cubic Al3GaSb4 [P-43m, No. 215] by PBE+D4 -> mixing enthalpy with respect to F-43m GaSb and F-43m AlSb 3.439 meV/atom
orthorhombic PtAgMg [Imma, No. 74] by LDA -> electronic DOS in a window of about ±0.4 eV centered on the Fermi energy 0.405 states/eV per atom